Simulation summary

Within HSE06 hybrid DFT, Be_Si–H_i in 4H-silicon carbide (P6_3mc) (4H polytype, charge 0, spin 1/2, on the quasi-cubic site of Si, about C1 symmetry, nucleus: Si with 4 C at 1.87 to 1.92 Å, 1.87 Å from the atom with the most spin) (remark: the isotropic part lacks core polarization) is found to have a ²⁹Si isotropic hyperfine coupling constant of 24.3 MHz and a ²⁹Si dipolar hyperfine coupling T (A∥ = a_iso + 2T) of -1.63 MHz.